bare α-Al2O3(0001), surface Al atom (bonded to 3 O, and to N of the adsorbate; 0.4 Å above the adsorbate-free surface's top heavy atom; one of 2 alike) beside the adsorbed product of the step Hf(NEtMe)4 → Hf(NEtMe)3* + NEtMe*, coverage 0.73 per nm² | HSE06 ΔSCF on r2SCAN+rVV10 geometries (remark: its lab check passed, but had no case like this; the product may have lower forms) | core-level Al 2p3/2 binding-energy shift (relative to the substrate's own line): -0.51 eV